baddeleyite (O2Zr), native O interstitial next to Si on the Zr site (O_i–Si_Zr), charge +1, spin 1/2, about C1 symmetry, nucleus: Zr with 7 O at 2.06 to 2.25 Å, 3.01 Å from the atom with the most spin / PBEsol on HSE06 geometries (remark: the isotropic part lacks core polarization) / axial hyperfine parameter b of ⁹¹Zr (defined by A∥ = a + 2b) -2.13 MHz
HfO4Zr (#7), Cr on the Hf site (CrHf), polar orthorhombic phase, Hf and Zr in alternate (001) planes, charge -2, spin 2, about C1 symmetry, nucleus: Zr with 7 O at 2.05 to 2.24 Å, 3.39 Å from the atom with the most spin / HSE (remark: hardly checked against measurements for such a metal; the isotropic part lacks core polarization) / axial hyperfine parameter b of ⁹¹Zr (defined by A∥ = a + 2b) -0.19 MHz